Simulation summary

With r2SCAN + T-matrix and Boltzmann transport, we obtain for Mo on Ga's site in wurtzite GaN [P63mc] (charge +3, no free-carrier scattering, 1e20 defects/cm³, averaged over directions) (remark: this method missed its lab check on dopants that give free carriers; the defect's scattering is probably a little low) a drop in κ_lat at room temperature of 48 % and an increase in inverse thermal conductivity at room temperature of 3.9 m K/kW.